{"formula": "H interstitial in 3:1:2 (In:Mg:Zn) amorphous In-Mg-Zn oxide", "case": "site average", "xc": "r2SCAN", "remark": "a learned potential made the glass; probably too shallow; leaves out levels buried in the valence band, so may be too shallow", "filled Kohn-Sham level of H relative to the conduction band minimum (charge -1) [eV]": -0.88}
{"formula": "H at an interstitial site in amorphous Sn-Zn oxide (Sn:Zn = 1:1 at. ratio)", "case": "4 sites averaged, 1 Sn around the site", "xc": "HSE06", "remark": "a learned potential made the glass; probably too shallow; leaves out levels buried in the valence band", "filled Kohn-Sham level of H relative to the conduction band minimum (charge -1) [eV]": -1.89}